Computed values

| compound | space group | system | method | remark | result |
|---|---|---|---|---|---|
| initially bare GaAs(110) surface at HF coverage of 6.7 nm⁻² | - | reaction HF(g) → HF(surface, split or whole), lateral cell area of 1.35 nm² | (RPA+rSE)@PBEsol//r2SCAN+rVV10 | r2SCAN+rVV10 missed its lab check on metals | integral reaction energy at this coverage, averaged from zero coverage -0.98 eV |
| bare α-Al2O3(0001) | - | reaction AlCl3* + pyridine(g) → AlCl3(py)* (py = pyridine) at a top Al atom (originally bonded to 3 O), 1.37 nm² cell | HSE06-D3(BJ)//r2SCAN+rVV10 | not checked against measurements; a state may be metastable | energy of reaction for ligand uptake 1.40 eV |
| Al5/Ir(111) | - | most stable cluster geometry obtained, surface reaction not included | RPBE | the same calculation in r2SCAN+rVV10 missed its lab check; a larger cell may hold a lower, longer shape | energy gain per atom on clustering of isolated adatoms (positive if clustering is favourable) 0.18 eV; dissociation energy for loss of one atom as an isolated adatom 0.26 eV; energy per atom relative to the bulk metal -0.96 eV; Eb = (E_slab + n E_atom − E_cluster/slab)/n 4.12 eV; fragmentation energy, N → 3 + 2 atoms, both fragments adsorbed 0.30 eV |
| 4H-SiC | P63mc | Y on C's site, 4H polytype, quasi-cubic (k) C site, charge +2, 1 unpaired electron, Y relaxed off the site | r2SCAN + T-matrix | not checked against measurements; the defect's scattering is probably a little low; a weak resonance can come from the cell's size; leaves out scattering by the defect's spin or reorientation | frequency of resonant phonon scattering 2.8 THz |
| gaseous GeCl3(NSi2H6) | - | name: trichloro(disilylamino)germane | ωB97M-V//ωB97X-D3(BJ) | - | N 2p character of the orbital vacated on vertical ionization 64 %; H 1s character of the orbital vacated on vertical ionization 25 %; Cl 3p character of the orbital vacated on vertical ionization 6 %; r_rms of the orbital vacated on vertical ionisation 1.9 Å |
| organosilicate glass (SiCOH) with one methyl group to each Si (modelled as Si22C22O33H66) | - | reaction Si-O + HBr → Si-Br + H-O of one molecule with one Si-O bond, at one 1.63 Å bond picked as typical, with the attacked Si bonded to 3 O and 1 C, and the leaving O to 2 Si at an angle of 133° to the bond | transition-state theory on r2SCAN+rVV10 | not checked against measurements; the glass is a bond-switching model; may be several orders of magnitude too high; rough, as the saddle's unstable mode wasn't resolved; no tunnelling or back reaction | log10 of the reaction rate constant k in s⁻¹ at 25 °C, starting from the molecular precursor state beside the bond -9.5; log10(r/s⁻¹) for the per-bond rate r at 25 °C and an equilibrium gas pressure of 1 bar -17.6 |
| a-Ta₂O₅ functionalized with OH at 4.7 groups/nm² | - | surface Ta atom (bonded to 5 O; 3.6 Å below the surface's top heavy atom; one of 4 alike) | r2SCAN ΔSCF on r2SCAN+rVV10 geometries | its lab check passed, but had no case like this; one small patch, and a learned potential made the glass; the surface is metastable, as it has a lower form; its calibration, in a metal, may not carry over; less sure for a transition metal in a compound | Ta 4f7/2 BE (vs. E_vac, one-point calibration to experiment) 30.95 eV |
| β-ZrF4(100) with one added ZrF4 unit | - | reaction Zr* + 4 F* + 2 NH3(g) → ZrF4(NH3)2(g) at the added Zr atom (originally bonded to 6 F), 1.54 nm² cell | HSE06-D3(BJ)//r2SCAN+rVV10 | not checked against measurements | overall reaction energy per removed atom -0.15 eV |